Ca3Ta2O3Te4 (space group P6_3) by SevenNet-l3i5 (machine-learned potential) => Hill shear modulus 12.03 GPa, Young's modulus E in the Hill approximation 32.88 GPa, elastic stiffness c11 56.81 GPa, elastic stiffness c12 32.48 GPa, elastic stiffness c13 33.54 GPa, elastic stiffness c33 58.30 GPa
PdCoNi2Si8 (space group R-3m), at 6 GPa by GGA-PBEsol => DOS near EF (about ±0.4 eV) 0.228 states/eV per atom
Rh3CuZn4 (space group Cmcm) by BEEF-vdW => DOS near EF (about ±0.4 eV) 0.319 states/eV per atom
1T-TiS2 by GFN1-xTB (tight binding) (remark: doubtful: it relaxed to a cell whose proportions differ from the given one's by over 8%) => DOS near EF (about ±0.2 eV) 1.670 states/eV per atom, Fermi velocity averaged over the Fermi surface 0.512 10⁵ m/s
NaMoIn2F6 (space group P4/mmm), P4/mmm configuration, 33% heteroatomic pairs by r²SCAN => maximum site-projected spin moment 2.583 μ_B, energy relative to the Fm-3m ordering 58.95 meV/atom
Sn2ZnBi2 (space group I4/mmm) by HSE06 => formation enthalpy 0.3 eV/atom
CaIn2Bi (space group P4/mmm) by r²SCAN => lattice parameter along the a axis 4.621 Å, lattice constant c 5.271 Å, mass per unit volume 7.064 g/cc, mean NN distance 3.267 Å
YbPd2Pt (space group P4/mmm), under biaxial strain of -0.8% in the (001) plane by LDA+SOC (remark: doubtful: the average over energy may be far from the value at the Fermi level itself, and can even change the other way) => DOS near EF (about ±0.2 eV) 4.400 states/eV per atom
CsRbH2Cl4 (space group I422), at 1.5 GPa by HSE06 => relative volume change -9.402 %
Pd4Tl3 (space group R-3) by r²SCAN => calculated bandgap energy 0.0 eV
Sn4Ta4TeSe3 (space group I4mm) by TASK => DOS near EF (about ±0.4 eV) 0.353 states/eV per atom
Li3GdSb2 (space group P-3m1) by HSE06 => DOS near EF (about ±0.2 eV) 0.022 states/eV per atom, spin polarization around the Fermi energy 89.58 %, maximum site-projected spin moment 6.905 μ_B
TiCdMg2 (space group P4/mmm) by BEEF-vdW => DOS near EF (about ±0.2 eV) 1.081 states/eV per atom, Fermi velocity averaged over the Fermi surface 2.829 10⁵ m/s
SrRuFeO6 (space group P-31c), -1.5% biaxial strain in the (0001) plane by HSE06 => calculated bandgap energy 1.8 eV
Zn3Se2Te (space group P31m) by r²SCAN => directional harmonic mean hole mass ⟨1/mh*⟩⁻¹ 0.303 mₑ
Y2Ti2Rh3 (space group R-3m) by r²SCAN => formation enthalpy -0.8 eV/atom